Computed values

hydroxylated monoclinic ZrO2 (-111) facet with 4.5 μ-OH groups per nm², adsorbed product of the step O-H* + ZrBr4 → O-ZrBr3* + HBr, coverage 0.75 per nm² / r2SCAN on r2SCAN+rVV10 geometries (remark: the product may have lower forms) / vacuum level with the adsorbate relative to that of the adsorbate-free surface 1.06 eV